Computed values

Q: What does r²SCAN give for triclinic Zr$_{15}$VO$_{32}$ [P1]?
A: The E$_{f}$ is -3.65 eV per atom.

Task: estimate the LDA result for a (210) slab of orthorhombic Nb$_{3}$N [Pnma].
Answer: work function 4.40 eV

Q: What does vdW-DF3-opt2 give for ZrSeS2 [P21/m]?
A: The E$_{f}$ is -1.22 eV per atom.

Q: What does r²SCAN give for cubic TiNbRe$_{2}$ [Fm$\bar{3}$m]?
A: The E$_{f}$ is -0.44 eV per atom.

Q: What does r²SCAN give for a (310) slab of cubic NaMn$_{7}$O$_{12}$ (slab: large)?
A: The E$_{ad}$ of O using r²SCAN is 1.78 eV.

Task: estimate the r²SCAN result for orthorhombic Ti$_{3}$MoNi [Cmcm].
Answer: V/N 14.9 Å³ per atom

Task: estimate the r²SCAN result for the neutral N vacancy ($\mathrm{V_{N}}$) in zinc-blende gallium nitride.
Answer: vacancy-induced change in total magnetic moment 0.00 μB

Task: estimate the r2SCANh result for PbSi53 [F-43m].
Answer: crystal density 2.56 g/cc and formation energy with respect to competing phases 26 meV/atom

Task: estimate the r²SCAN result for neutral v_{Zn} in ErRh3Zn2 [P-3m1] (remark: 4f moments left out).
Answer: vacancy-induced change in total magnetic moment 0.00 μB

Q: What does r2SCAN+rVV10, averaged at 300 K give for calcite-type InBO3 [R-3c]?
A: The average hole effective mass is 1.73 m_0.

Task: estimate the r2SCAN+rVV10 result for monoclinic La$_{2}$WO$_{4}$(TeO$_{3}$)$_{2}$ [C2/c].
Answer: E$_{f}$ -2.50 eV per atom

Q: What does r²SCAN give for the (111) surface of PmAg2Cd [Fm-3m]?
A: The E$_{surf}$ is 1.02 J/m^2.

Task: estimate the HSE result for rhombohedral CaZrN$_{2}$ [R$\bar{3}$m].
Answer: calculated band-gap energy 1.39 eV

Q: What does HSE give for monoclinic K$_{2}$(BF$_{4}$)F$_{2}$ [Cm]?
A: The calculated band-gap energy is 4.66 eV.

Task: estimate the a fit to the RPA's screening (on r2SCAN's bands) result for rhombohedral Ag$_{2}$SnCl$_{6}$ [R$\bar{3}$].
Answer: screening parameter μ 1.31 Å⁻¹

Task: estimate the r²SCAN result for tetragonal Mg$_{2}$CdZn$_{2}$S$_{5}$ [I$\bar{4}$m2].
Answer: bulk modulus B 67 GPa